NbS (niobium monosulfide) [P4/nmm]
functional: DFT (r2SCAN)
remark: doubtful
mean Fermi velocity ⟨vF⟩: 4.679 10⁵ m/s